Calculated properties

DFT (r2SCAN) predicts that the W2FeOsGe2 (112) surface (space group P-4m2) (no spin) has a surface energy γ of 2.76 J/m^2.